Computed values

At the DFT-r2SCAN level, amorphous Ti91Nb9 oxide (remark: a learned potential made the glass) shows a static dielectric constant of 30.6.
At the DFT-r2SCAN level, non-crystalline zinc magnesium indium oxide (Zn₀.₄₁Mg₀.₃In₀.₂₉O₁.₁₄₅) (remark: a learned potential made the glass) shows a static dielectric constant of 13.4.
At the DFT-r2SCAN level, amorphous Si61Ba30B9 oxide (remark: a learned potential made the glass) shows a static dielectric constant of 7.66.
At the DFT-r2SCAN level, amorphous Zn67Sn33 oxide (remark: a learned potential made the glass) shows a static dielectric constant of 14.6.
At the DFT-r2SCAN level, non-crystalline Se-Si-Ge (28 at.% Si and 5 at.% Ge, balance Se) (remark: a learned potential made the glass) shows a static dielectric constant of 6.28.
At the DFT-r2SCAN level, non-crystalline SiN (2.738 g/cc) (remark: a learned potential made the glass) shows a static dielectric constant of 9.18.
At the DFT-r2SCAN level, amorphous La46Hf44Ta10 oxide (remark: a learned potential made the glass) shows a static dielectric constant of 22.3.
At the DFT-r2SCAN level, non-crystalline Ti-Ta-O (cation ratio Ti:Ta = 77:23) (remark: a learned potential made the glass) shows a static dielectric constant of 27.7.
According to DFT-r2SCAN, non-crystalline zinc gallium tin germanium oxide (Zn₀.₃₆Ga₀.₃₂Sn₀.₂₅Ge₀.₀₇O₁.₄₈) (remark: a learned potential made the glass) has a static dielectric constant of 12.8.
At the DFT-r2SCAN level, amorphous Ge15Se66Te19 (remark: a learned potential made the glass) shows a static dielectric constant of 11.6.
According to DFT-r2SCAN, amorphous Si53H36N11 at 2.211 g/cm³ (remark: a learned potential made the glass) has a static dielectric constant of 11.5.
At the DFT-r2SCAN level, non-crystalline Se-Ge (35 at.% Ge, balance Se) (remark: a learned potential made the glass) shows a static dielectric constant of 8.97.
At the DFT-r2SCAN level, non-crystalline HfYON (33.8 at.% Hf, 5.5 at.% Y, 30.3 at.% O and 30.3 at.% N) (remark: a learned potential made the glass) shows a static dielectric constant of 22.9.
At the DFT-r2SCAN level, non-crystalline zinc gallium tin oxide (Zn₀.₅₂Ga₀.₃₂Sn₀.₁₆O₁.₃₂) (remark: a learned potential made the glass) shows a static dielectric constant of 13.3.
At the DFT-r2SCAN level, amorphous Sb37Se38S25 (remark: a learned potential made the glass) shows a static dielectric constant of 24.0.
According to DFT-r2SCAN, amorphous Zn60In40 oxide (remark: a learned potential made the glass) has a static dielectric constant of 13.3.
According to DFT-r2SCAN, non-crystalline Te-Ge-Se-Sn (28 at.% Ge, 21 at.% Se and 6 at.% Sn, balance Te) (remark: a learned potential made the glass) has a static dielectric constant of 24.7.
According to DFT-r2SCAN, amorphous Zr53Mg47 oxynitride with 50% N (remark: a learned potential made the glass) has a static dielectric constant of 19.0.
According to DFT-r2SCAN, non-crystalline Si-Mg-O (cation ratio Si:Mg = 95:5) (remark: a learned potential made the glass) has a static dielectric constant of 4.02.
At the DFT-r2SCAN level, non-crystalline Zn-In-Si-O (cation ratio Zn:In:Si = 79:11:10) (remark: a learned potential made the glass) shows a static dielectric constant of 11.0.
At the DFT-r2SCAN level, non-crystalline Si₀.₈₅N₀.₁₅:H (20 at.% H, 2.154 g/cc) (remark: a learned potential made the glass) shows a static dielectric constant of 11.5.
According to DFT-r2SCAN, non-crystalline aluminum tantalum lanthanum oxide (Al₀.₅₉Ta₀.₃₂La₀.₀₉O₁.₈₂) (remark: a learned potential made the glass) has a static dielectric constant of 13.1.
At the DFT-r2SCAN level, non-crystalline Te-Ga-Ge (30 at.% Ga and 14 at.% Ge, balance Te) (remark: a learned potential made the glass) shows a static dielectric constant of 18.8.
At the DFT-r2SCAN level, amorphous In80Sn15Zn5 oxide (remark: a learned potential made the glass) shows a static dielectric constant of 16.5.
According to DFT-r2SCAN, non-crystalline SiN₁.₂₂₂ (2.775 g/cc) (remark: a learned potential made the glass) has a static dielectric constant of 9.04.
According to DFT-r2SCAN, non-crystalline Se-Ge-As (37 at.% Ge and 21 at.% As, balance Se) (remark: a learned potential made the glass) has a static dielectric constant of 15.8.
According to DFT-r2SCAN, non-crystalline SiCaYON (26.9 at.% Si, 13.7 at.% Ca, 2.1 at.% Y, 30.4 at.% O and 26.9 at.% N) (remark: a learned potential made the glass) has a static dielectric constant of 10.4.
According to DFT-r2SCAN, non-crystalline HfSiLaON (24.1 at.% Hf, 8.3 at.% Si, 3.6 at.% La, 51.9 at.% O and 12.2 at.% N) (remark: a learned potential made the glass) has a static dielectric constant of 16.9.
At the DFT-r2SCAN level, amorphous Hf70Al30 oxide (remark: a learned potential made the glass) shows a static dielectric constant of 16.8.
According to DFT-r2SCAN, non-crystalline SiBaZrON (20.5 at.% Si, 13.8 at.% Ba, 5.1 at.% Zr, 52.2 at.% O and 8.5 at.% N) (remark: a learned potential made the glass) has a static dielectric constant of 11.3.
According to DFT-r2SCAN, non-crystalline HfBaON (25.8 at.% Hf, 12.1 at.% Ba, 59 at.% O and 3.1 at.% N) (remark: a learned potential made the glass) has a static dielectric constant of 16.0.
According to DFT-r2SCAN, non-crystalline indium silicon tin oxide (In₀.₆₁Si₀.₂₈Sn₀.₁₁O₁.₆₉₅) (remark: a learned potential made the glass) has a static dielectric constant of 12.0.